Calculated properties

Within r²SCAN, Hf3CuSi3 (space group C2/m) is found to have a states at the Fermi level per eV per atom of its element (Hf 5d) of 0.55, a states at the Fermi level per eV per atom of its element (Cu 3d) of 0.10 and a states at the Fermi level per eV per atom of its element (Si 3p) of 0.11.